Computed values

With r2SCAN meta-GGA, we obtain for a nitrogen vacancy in sinoite (disilicon dinitride oxide) (charge -1, atom: Si with 1 O at 1.68 Å, 2 N at 1.84 to 1.93 Å and 2 Si at 2.45 to 2.46 Å, 1.2 Å from the defect) (remark: the vacancy's electrons may be shared out unevenly) a Si Bader charge q (ground state) of 2.40 e and a shift in the QTAIM atomic charge of Si from its value in the defect-free crystal of -0.73 e. With DD-r²SCAN, we obtain for B on Si's site next to In on Si's site in diamond cubic Si (Fd-3m) (net spin 1 μB at charge -1 and 0 μB at charge -2) (remark: the pair isn't bound at some charges; such values missed their lab check) a vertical PL energy, conduction band electron captured by the defect at q = -1 of 0.34 eV, an E_abs for electron photoemission to the conduction band from q = -2 (vertical) of 0.64 eV, a photon energy of vertical emission on hole capture at charge -2, if radiative of 0.51 eV and a vertical photoionization energy for hole emission from charge state -1 of 0.81 eV. Calculations on gaseous CH3C≡CH⁺ (doublet, cation of: propyne) with ωB97X-D3(BJ) yield a Hirshfeld charge of the CH group of 0.40 e, a Hirshfeld net atomic charge of the C with no bonded H neighbors of 0.20 e, a Hirshfeld charge of the CH₃ group of 0.40 e, a Hirshfeld ρs(CH group) of 0.53, a spin population (Hirshfeld) on the C atom with no C–H bond of 0.35 and a Hirshfeld ρs(CH₃ group) of 0.12. With r²SCAN+rVV10, we obtain for Y- and F-doped o-HfO₂ (Pca2₁), Y on 6.25% of cation sites and F on 3.12% of anion sites (zero stress, single Hf₃₀Y₂O₆₂F₂ SQS, homogeneous polarization switching via Pbcm, O ions crossing the cation planes) (remark: not checked against measurements) a polarisation switching barrier of 159.9 meV per formula unit, a reaction energy of polarization switching, E_final − E_initial, without dopant rearrangement of -0.1 meV per formula unit and a c-axis spontaneous polarization, half the polarization change on switching of 66.0 μC cm⁻². With transition-state theory with Eckart tunneling on PW6B95-D3(BJ)//ωB97X-D3(BJ), we obtain for the gas-phase protolysis Si(CH3)3(N(CH3)2) + HCl → SiCl(CH3)3 + HN(CH3)2 (remark: the same calculation in ωB97M-V missed its lab check on rates; overstated, as the saddle lies below the reactants) a log10 of the high-pressure-limit rate constant (cm³ molecule⁻¹ s⁻¹) at 100 °C of -16.2, a log10 of the high-pressure-limit rate constant (cm³ molecule⁻¹ s⁻¹) at 200 °C of -15.8, a log10 of the high-pressure-limit rate constant (cm³ molecule⁻¹ s⁻¹) at 300 °C of -15.5 and a log10 of the high-pressure-limit rate constant (cm³ molecule⁻¹ s⁻¹) at 400 °C of -15.3. With r2SCAN meta-GGA, we obtain for the C_i–Cl_Cu defect pair in copper (#225) (pair at 2.74 Å in a cell of 108 lattice sites, no bridging host atoms, 5 Cu in the first shell of C) (remark: not checked against measurements) a binding energy (positive for attraction) of -0.288 eV. Calculations on In₂O₃ (Ia-3) doped with titanium to 9.5×10²⁰ cm⁻³ (3.12% of the indium sites) (periodically repeated neutral dopants, site with 6 O neighbors and point symmetry 2, r2SCAN lattice constants of the pristine host, no SOC) with HSE06 on r²SCAN geometries (remark: not checked against measurements; another form is close in energy, and other methods may prefer it) yield a height of the Fermi level above the conduction band bottom of 1.177 eV. With HSE06 (partly with r²SCAN force constants) + T-matrix and Boltzmann transport, we obtain for Be on C's site in 3C-SiC (F-43m) (charge +4, Be relaxed off the site, like an interstitial beside a vacancy, no free-carrier scattering, 1e20 defects/cm³) (remark: the same calculation in r2SCAN missed its lab check on dopants that give free carriers; the defect's scattering is probably a little low; from a small supercell, whose images affect the defect strongly) a mode-averaged phonon-defect scattering rate at ν = 2 THz of 0.31 ns⁻¹, a mode-averaged phonon-defect scattering rate at ν = 3 THz of 2.0 ns⁻¹, a mode-averaged phonon-defect scattering rate at ν = 4 THz of 10 ns⁻¹, a mode-averaged phonon-defect scattering rate at ν = 6 THz of 280 ns⁻¹, a mode-averaged phonon-defect scattering rate at ν = 8 THz of 150 ns⁻¹ and a mode-averaged phonon-defect scattering rate at ν = 12 THz of 130 ns⁻¹.